{"formula": "NaSCN", "sg": "R3m, #160", "xc": "G0W0@r²SCAN", "smallest direct energy gap from single-shot GW with r²SCAN orbitals and eigenvalues [eV]": 7.06, "difference between the direct and fundamental band gaps (G0W0 from r2SCAN) [eV]": 0.22}
{"formula": "NaNbN2", "sg": "R-3m, #166", "case": "start: r²SCAN", "xc": "G0W0@r²SCAN", "smallest direct energy gap from single-shot GW with r²SCAN orbitals and eigenvalues [eV]": 2.07, "difference between the direct and fundamental band gaps (G0W0 from r2SCAN) [eV]": 0.28}